Calculated properties

| compound | symmetry | theory | mean Bader charge (Rh) [e] | mean Bader charge (Nb) [e] | mean Bader charge (Te) [e] |
|---|---|---|---|---|---|
| RhNb3Te6 | P6322, #182 | r²SCAN | -0.13 | 1.13 | -0.54 |